{"compound": "4H-SiC", "space_group": "P63mc", "system": "vanadium (V, which isn't a vacancy) on Si's site next to interstitial H, 4H polytype, charge +1, spin 1/2, on the quasi-cubic site of Si, about C1 symmetry, nucleus: C with 4 Si at 1.85 to 1.89 Å, 3.95 Å from the atom with the most spin", "method": "r2SCAN on HSE06 geometries", "remark": "in a test radical the isotropic part was over 25% off the all-electron value", "¹³C Fermi contact term a [MHz]": 11.0, "dipolar ¹³C hyperfine coupling constant T (A∥ = a_iso + 2T) [MHz]": 1.33}